Simulation summary

- CsFe2AuBr8 in C2/m, #12: r2SCAN+U+rVV10 electron mass (along b) 8.0 m_e, electron mass (at 8° from [10−1]) 16 m_e, electron mass (at 11° from [101]) 22 m_e
- KCeAgS3 in Cmcm: r2SCAN+rVV10 electron mass (along a) 35 m_e
- orthorhombic neodymium cobaltite in Pnma, #62: r2SCAN+U electron mass (along c) 0.96 m_e, electron mass (along b) 1.0 m_e, electron mass (along a) 1.0 m_e
- FrLa2AgS4 in Cmcm, #63: r2SCAN+rVV10 electron mass (along a) 0.47 m_e, electron mass (along b) 1.2 m_e, electron mass (along c) 2.7 m_e
- MgMnTeO6 in P-31c: r2SCAN+U electron mass (in the ab plane) 3.5 m_e, electron mass (along c) 6.6 m_e
- SrMn2(PO4)2 in R-3, #148: r2SCAN+U electron mass (in the ab plane) 0.47 m_e, electron mass (along c) 0.50 m_e
- K2HoErTe4 in P2/m, #10: r2SCAN+rVV10 electron mass (along b) 0.40 m_e, electron mass (at 2° from a) 0.41 m_e, electron mass (at 2° from the normal to the ab plane) 0.74 m_e
- KYSeS in R3m, #160: r2SCAN+rVV10 electron mass (in the ab plane) 0.50 m_e, electron mass (along c) 0.74 m_e
- ScVO2(SeO3)2 in P2_1/c, #14: r2SCAN meta-GGA electron mass (at 3° from c) 18 m_e, electron mass (along b) 32 m_e
- C13H13AgN4O4S in P-1, #2: r2SCAN+rVV10 electron mass (at 27° from [1−10]) 31 m_e
- Li2AgScF6 in R3, #146: r2SCAN meta-GGA electron mass (in the ab plane) 0.67 m_e, electron mass (along c) 0.68 m_e
- CaCd2Sb2 in P-3m1, #164: r2SCAN+rVV10 electron mass (in the ab plane) 0.11 m_e, electron mass (along c) 1.1 m_e
- Cs2CoPd2S4 in Fmmm, #69: r2SCAN+rVV10 electron mass (along a) 0.57 m_e, electron mass (along b) 2.6 m_e, electron mass (along c) 9.7 m_e
- Tl2Rh2NpS6 in C2/m, #12: r2SCAN meta-GGA electron mass (at 13° from [10−1]) 0.24 m_e, electron mass (along b) 1.1 m_e, electron mass (at 20° from the normal to the bc plane) 1.1 m_e
- CuSnF6 in P-1: r2SCAN meta-GGA electron mass (along a) 5.6 m_e
- LiAg2UCl8 in P2/m: r2SCAN+rVV10 electron mass (along a) 7.2 m_e, electron mass (normal to the ab plane) 48 m_e, electron mass (along b) 48 m_e
- CsRbPdCl4 in Pmmm, #47: r2SCAN+rVV10 electron mass (along b) 0.84 m_e, electron mass (along c) 1.2 m_e, electron mass (along a) 25 m_e
- Sr8As5Br in I-4, #82: r2SCAN+rVV10 electron mass (in the ab plane) 0.65 m_e, electron mass (along c) 0.17 m_e
- Sr2CaI6 in C2/m, #12: r2SCAN+rVV10 electron mass (along b) 0.53 m_e, electron mass (at 25° from the normal to the ab plane) 0.62 m_e, electron mass (at 2° from [10−1]) 0.84 m_e
- C2H10ClN2O2P in P2_1, #4: r2SCAN+rVV10 electron mass (at 7° from [10−1]) 0.74 m_e, electron mass (along b) 2.6 m_e, electron mass (at 21° from [101]) 5.0 m_e
- Li2Mg(SeO3)2 in P-3, #147: r2SCAN+rVV10 electron mass (in the ab plane) 1.5 m_e, electron mass (along c) 1.3 m_e
- NaCrSeS in R3m, #160: r2SCAN meta-GGA electron mass (in the ab plane) 0.56 m_e, electron mass (along c) 0.94 m_e
- OsBrCl4 in P-1, #2: r2SCAN+rVV10 electron mass (at 16° from [10−1]) 11 m_e, electron mass (at 18° from the normal to the ac plane) 25 m_e, electron mass (at 22° from [1−10]) 32 m_e
- strontium tetraborate in Pmn2_1, #31: r2SCAN meta-GGA electron mass (along a) 1.2 m_e, electron mass (along c) 1.4 m_e, electron mass (along b) 2.1 m_e
- CsMgGaBr4 in P2_1/m, #11: r2SCAN+rVV10 electron mass (along a) 0.38 m_e, electron mass (along b) 1.2 m_e, electron mass (normal to the ab plane) 44 m_e
- C15H8ClNO2 in P-1, #2: r2SCAN+rVV10 electron mass (at 8° from [01−1]) 4.2 m_e, electron mass (at 18° from [1−1−1]) 16 m_e, electron mass (at 18° from [110]) 40 m_e
- BaErAgS3 in C2/m, #12: r2SCAN meta-GGA electron mass (along b) 0.34 m_e, electron mass (along c) 0.39 m_e, electron mass (normal to the bc plane) 1.1 m_e
- K3PtO2 in Pnnm: r2SCAN meta-GGA electron mass (along a) 25 m_e
- Cs2RuCl4F2 in I4/mmm, #139: r2SCAN+rVV10 electron mass (in the ab plane) 37 m_e, electron mass (along c) 18 m_e
- Ba2Mn2O5 in Pbam, #55: r2SCAN+U electron mass (along c) 0.65 m_e, electron mass (along a) 4.5 m_e, electron mass (along b) 5.0 m_e
- CdZnTe2 in P3m1, #156: r2SCAN+rVV10 electron mass (in the ab plane) 0.11 m_e, electron mass (along c) 0.13 m_e
- Mg2NiO3 in Immm: r2SCAN+U electron mass (along a) 3.7 m_e, electron mass (along b) 7.7 m_e, electron mass (along c) 10 m_e